formula; case; theory; reaction entropy at 298 K and 1 bar [J/(mol K)]; zero-point contribution to the reaction enthalpy [kJ/mol]
gas-phase ligand exchange between MoH(O)₂I and SiH₄ to form MoH₂(O)₂ and SiH₃I; -; ωB97X-D3(BJ); 6.8; 0.6
gas-phase protolysis Cu(hfac)(vtms) + H2O2 → Cu(vtms)(OOH) + Hhfac; Hhfac: hexafluoroacetylacetone (enol), hfac: hexafluoroacetylacetonate, vtms: vinyltrimethylsilane, SiC5H12; ωB97X-D3(BJ); 32.6; 0.8